Calculated properties

| formula | space group | case | functional | remark | result | experimental value |
|---|---|---|---|---|---|---|
| rhombohedral B6 V1 W2 | R-3m | - | r2SCAN+rVV10 | - | K_0 321 GPa | - |
| rhombohedral Cd1 Cl3 K1 Te2 W1 | R3 | - | r2SCAN+rVV10 | - | net magnetic moment μ 0.0 μB per atom | - |
| monoclinic Ag1 Bi8 Cu7 O8 S6 Se2 | C2 | - | Meep, on r2SCAN+rVV10 with the gap of HSE06 | a lower bound | wire grid polarizer contrast ratio at 248 nm 66.1 dB | - |
| cubic Lu1 Ni2 O4 | Fd-3m | - | r2SCAN | - | V/N 11 Å³/atom | - |
| monoclinic ordered Cs2Hg1.5Zn1.5GeSe6 | C2/c | - | r2SCAN | - | V/N 31 Å³/atom | - |
| Sr2Mg2Cu3Zn12 | R-3m | (0001) surface | r2SCAN | - | surface energy σ 0.9 J/m^2 | - |
| cubic C1 N3 Th4 | Pm-3m | - | r2SCAN | - | ΔH_f -1.4 eV atom⁻¹ | - |
| monoclinic Li2 N4 W1 Zr1 | Pc | - | r2SCAN | - | electronic dielectric constant 6.43; min ω_opt(Γ) 102 cm-1; maximum phonon frequency ω_max at Γ (with NAC) 912 cm-1; average frequency of the IR-active modes 373 cm-1 | - |
| α-Bi2Ti4O11 | - | - | DD-r2SCANH with spin-orbit coupling | - | calculated VBM–CBM gap 3.9 eV | optical gap = 3.24 eV (monoclinic, powder, UV-Vis diffuse reflectance) |
| monoclinic Bi3 Cl1 S4 | C2/m | - | an optimally tuned hybrid with spin-orbit coupling | - | calculated VBM–CBM gap 1.8 eV | - |
| trigonal Au3 N1 V2 | P-3m1 | - | r2SCAN | - | V/N 14 Å³/atom | - |
| triclinic Al6 O16 W3 | P-1 | - | r2SCAN+U | - | density ρ 6.34 g/cm^3; ΔE vs. competing phases 20 meV/atom | - |
| monoclinic Ce1 N2 Ra1 | Cm | - | r2SCANh | - | V/N 19 Å³/atom | - |
| Sr2FeMoO6 | I4/m | - | r2SCAN | - | site magnetic moment (max.) 3.73 μB; magnetization 0.38 T; modulus of the electron spin polarization P(E_F) 100 %; energy of the lowest non-ferromagnetic order relative to the ferromagnetic state 122 meV per magnetic atom | saturation magnetisation = 0.25 T (298 K) |
| orthorhombic H1 Li1 Nd2 O3 | Immm | - | HSE06 | 4f levels left out | calculated VBM–CBM gap 3.1 eV | - |
| orthorhombic Ca1 Cd2 Mg1 O4 | Pmn21 | - | r2SCAN | - | V/N 15 Å³/atom | - |